DFT results

Within DFT (r2SCAN), Sr2MgGe2O7 (space group P-421m) is found to have a rms displacement along one axis at 298 K (Sr) of 0.098 Å, a rms displacement along one axis at 298 K (Mg) of 0.085 Å, a rms displacement along one axis at 298 K (Ge) of 0.076 Å and a rms displacement along one axis at 298 K (O) of 0.108 Å. Within r2SCAN+rVV10, K2AsH (space group Cmcm) is found to have a rms displacement along one axis at 298 K (K) of 0.173 Å, a rms displacement along one axis at 298 K (As) of 0.160 Å and a rms displacement along one axis at 298 K (H) of 0.246 Å. Within DFT (r2SCAN), Zr₅YO₁₂ (space group P1, no. 1) is found to have a rms displacement along one axis at 298 K (Y) of 0.067 Å, a rms displacement along one axis at 298 K (Zr) of 0.062 Å and a rms displacement along one axis at 298 K (O) of 0.080 Å. Within r2SCAN+rVV10, SnAl₂Te (space group I4̄2d, no. 122) is found to have a rms displacement along one axis at 298 K (Al) of 0.118 Å, a rms displacement along one axis at 298 K (Sn) of 0.112 Å and a rms displacement along one axis at 298 K (Te) of 0.106 Å. defect chalcopyrite Ga₂CdSe₄ was studied in r2SCAN+rVV10, where its rms displacement along one axis at 298 K (Cd) equals 0.124 Å, its rms displacement along one axis at 298 K (Ga) equals 0.106 Å and its rms displacement along one axis at 298 K (Se) equals 0.107 Å. Within DFT (r2SCAN), CaBa₂C₆O₆N₆ (space group R3̄, no. 148) is found to have a rms displacement along one axis at 298 K (Ba) of 0.101 Å, a rms displacement along one axis at 298 K (Ca) of 0.099 Å, a rms displacement along one axis at 298 K (C) of 0.094 Å, a rms displacement along one axis at 298 K (O) of 0.110 Å and a rms displacement along one axis at 298 K (N) of 0.106 Å. Within DFT (r2SCAN), η-Fe₂C is found to have a rms displacement along one axis at 298 K (Fe) of 0.065 Å and a rms displacement along one axis at 298 K (C) of 0.069 Å. Within DFT (r2SCAN), BiLaO₄ (space group P2₁/c, no. 14) is found to have a rms displacement along one axis at 298 K (La) of 0.073 Å, a rms displacement along one axis at 298 K (Bi) of 0.061 Å and a rms displacement along one axis at 298 K (O) of 0.094 Å.